Q: What does r²SCAN give for Hf2C (P-3m1, No. 164)?
A: The density of states within about 0.4 eV of the Fermi energy is 0.638 states/eV per atom.

Q: What does r²SCAN give for CuNiO2 (Pmmm, No. 47) (m/n superlattice, m = 3, n = 3)?
A: The density of states within about 0.4 eV of the Fermi energy is 0.496 states/eV per atom, the Hill shear modulus is 36.39 GPa, the polycrystalline Young's modulus (Hill) is 102.6 GPa, the VRH Poisson's ratio is 0.409, the aggregate compressional wave velocity VP is 6.131 km/s and the polycrystalline transverse sound velocity is 2.404 km/s.

Q: What does vdW-DF-cx give for In4AlBP2Bi4 (C222, No. 21) (m/n superlattice, m = 2, n = 2)?
A: The density of states within about 0.4 eV of the Fermi energy is 0.121 states/eV per atom.

Q: What does DFT-LDA give for TaTi (P-6m2, No. 187) (m/n superlattice, m = 1, n = 1)?
A: The density of states within about 0.4 eV of the Fermi energy is 1.372 states/eV per atom.

Q: What does DFT-LDA give for aluminum monoselenide (Fm-3m, No. 225)?
A: The density of states within about 0.4 eV of the Fermi energy is 0.412 states/eV per atom.

Q: What does r2SCAN+SOC give for Nb3S (Pm-3n, No. 223)?
A: The density of states within about 0.4 eV of the Fermi energy is 0.509 states/eV per atom.

Q: What does TM give for Mo4Co2CuNi (Pmm2, No. 25) (m/n superlattice, m = 1, n = 1)?
A: The density of states within about 0.4 eV of the Fermi energy is 0.834 states/eV per atom.

Q: What does v2-sregTM give for ordered CdTe0.5S0.5Se2 (C2/m, No. 12) (m/n superlattice, m = 1, n = 1)?
A: The density of states within about 0.4 eV of the Fermi energy is 0.162 states/eV per atom.

Q: What does OFR2 give for Ta2Ti2WRu3 (P4mm) (2 + 2 superlattice)?
A: The density of states within about 0.4 eV of the Fermi energy is 0.551 states/eV per atom.

Task: estimate the vdW-DF3-opt1 result for LaAgIn3 (I4mm, No. 107).
Answer: density of states within about 0.4 eV of the Fermi energy 0.336 states/eV per atom

Q: What does GGA-PBEsol give for SrMgPd2Si2 (P-3m1)?
A: The density of states within about 0.4 eV of the Fermi energy is 0.408 states/eV per atom.

Task: estimate the r²SCAN result for Ga2B2P3Sb (P3m1).
Answer: density of states within about 0.4 eV of the Fermi energy 0.191 states/eV per atom